Calculated properties

| crystal | symmetry | system | functional | result |
|---|---|---|---|---|
| LiTaO₂ | P6₃/mmc, #194 | H at an interstitial site (Hᵢ) | the study of a defect (r2SCAN, against HSE06's band edges) | defect's formation energy in mid-gap, under the growth that favours it 2.76 eV |
| SrSiN2 | P21/c | B on Si's site | the study of a defect (r2SCAN, against HSE06's band edges, with one trapped carrier's self-interaction removed) | defect's formation energy in mid-gap, under the growth that favours it 1.48 eV |
| Lu₂O₂Se | P6₃/mmc, #194 | substitutional N on the O site (NO) | the study of a defect (r2SCAN+rVV10, against HSE06's band edges) | defect's formation energy in mid-gap, under the growth that favours it 0.24 eV |
| 2H-MoSe₂ | - | H at an interstitial site (Hᵢ) | the study of a defect (r2SCAN+rVV10, against HSE06's band edges) | defect's formation energy in mid-gap, under the growth that favours it 1.69 eV |
| rocksaline MgWN₂ | - | H at an interstitial site (Hᵢ) | the study of a defect (r2SCAN, against HSE06's band edges, with one trapped carrier's self-interaction removed) | defect's formation energy in mid-gap, under the growth that favours it 3.54 eV |
| CuHgBe₂InTe₅ | C222₁, #20 | Cu-site vacancy (VCu) | the study of a defect (r2SCAN, against HSE06's band edges) | defect's formation energy in mid-gap, under the growth that favours it -0.18 eV |
| ordered Mg₀.₂₅Hg₀.₇₅S | P4̄3m, #215 | H at an interstitial site (Hᵢ) | the study of a defect (r2SCAN+rVV10, against HSE06's band edges) | defect's formation energy in mid-gap, under the growth that favours it 0.64 eV |
| CsSrDySe₃ | P2₁/c, #14 | substitutional As on the Se site (AsSe) | the study of a defect (r2SCAN, against HSE06's band edges, with one trapped carrier's self-interaction removed) | defect's formation energy in mid-gap, under the growth that favours it 0.67 eV |
| MgNb₂O₄ | Pnnm, #58 | H at an interstitial site (Hᵢ) | the study of a defect (r2SCAN, against HSE06's band edges, with one trapped carrier's self-interaction removed) | defect's formation energy in mid-gap, under the growth that favours it 2.61 eV |
| In₂AlSb₃ | Cmc2₁, #36 | H at an interstitial site (Hᵢ) | the study of a defect (r2SCAN+rVV10, against HSE06's band edges) | defect's formation energy in mid-gap, under the growth that favours it 1.68 eV |
| CaAl₂O₄ | P2₁/m, #11 | substitutional N on the O site (NO) | the study of a defect (r2SCAN, against HSE06's band edges) | defect's formation energy in mid-gap, under the growth that favours it 1.77 eV |
| La₆Zn₂O₆Te₂Se₃ | Imm2, #44 | substitutional As on the Se site (AsSe) | the study of a defect (r2SCAN, against HSE06's band edges, with one trapped carrier's self-interaction removed) | defect's formation energy in mid-gap, under the growth that favours it 0.34 eV |
| Sr₃GeS₄ | Pmn2₁, #31 | substitutional P on the S site (PS) | the study of a defect (r2SCAN, against HSE06's band edges, with one trapped carrier's self-interaction removed) | defect's formation energy in mid-gap, under the growth that favours it 1.41 eV |
| Lu₂W₃O₁₂ | R3̄c, #167 | Cu at an interstitial site (Cuᵢ) | the study of a defect (r2SCAN, against HSE06's band edges) | defect's formation energy in mid-gap, under the growth that favours it 0.96 eV; mid-gap cost of interstitial Cu from its element 0.96 eV |
| Ca₅Bi₂I₄ | P2/m, #10 | H at an interstitial site (Hᵢ) | the study of a defect (r2SCAN+rVV10, against HSE06's band edges) | defect's formation energy in mid-gap, under the growth that favours it 0.47 eV; formation energy of interstitial H⁺ at the valence-band top 1.06 eV |
| ordered Cd₀.₇₅Zn₀.₂₅O | Pmn2₁, #31 | substitutional F on the O site (FO) | the study of a defect (r2SCAN+rVV10, against HSE06's band edges) | defect's formation energy in mid-gap, under the growth that favours it -1.25 eV |